Calculated properties

Task: estimate the r2SCAN with semicore states result for a Ga atom (bonded to 4 O at 1.82 to 1.90 Å) in reduced-density amorphous InGaZnO$_{4}$ (ρ = 5.24 g cm⁻³) (quenched sample no. 8, free of defects) (remark: such values missed their lab check; a learned potential made the glass).
Answer: quadrupole coupling C_Q of ⁷¹Ga 15.7 MHz